Zr on Hf's site in amorphous Hf41Si11N48, mean over sites; DFT-r2SCAN (remark: not checked against measurements; a learned potential made the glass; sites were chosen for an easy hop of the host's atom); solute–vacancy binding energy for an adjacent Hf vacancy (positive = attraction): 0.02 eV; migration barrier into a neighboring Hf vacancy: 1.78 eV; Ea(vacancy hop) − Ea(Hf self-hop), from barrier difference minus vacancy binding: -0.05 eV